Computed values

Compound & Space group & System & Theory & Remark & Electron effective mass m* [m₀] \\
\hline
ZrSHBr & R3m & - & HSE06+D3 & - & 0.87 \\
NbS2H & R3m & - & LDA & - & 0.67 \\
Mg4SnTe2Se3 & Cm & - & r2SCAN+rVV10 & - & 0.89 \\
Ga8Se3S5 & Cm & - & rev-vdW-DF2 & - & 0.16 \\
Sn3GeSe4S4 & P1 & - & LDA & - & 0.25 \\
Cs3KAg2SbAs & Pm & - & EV93 & - & 0.47 \\
Cd3Zn2Te5 & Cm & - & PBEsol & - & 0.06 \\
BaRa2Al3Si3H3 & R3 & - & HLE17 & - & 0.46 \\
Hf2SiGeO8 & I-4m2 & - & PBEsol & - & 0.55 \\
Bi4YIn3O12 & P1 & - & r²SCAN & doubtful & 1.05 \\
Ba2SrCaSe3S & P1 & - & HSE06 & - & 0.41 \\
Ba4Ca2SnGeTe8 & C2/m & - & mBEEF & doubtful & 0.31 \\
BaSrNiF6 & P3m1 & - & r²SCAN & doubtful & 5.12 \\
Cs2Cu2Cd2Se3S & Cm & - & vdW-DF2 & - & 0.28 \\
SnAt2 & P63mc & ultrathin sheet, 1L & N12-SX & - & 0.19 \\
Al2Te2ClI & P1 & - & EV93 & - & 0.40 \\